Computed values

With DD-r2SCANH with spin-orbit coupling, we obtain for Li4HgCdSn2S8 (space group P1) a calculated electronic band gap of 3.6 eV.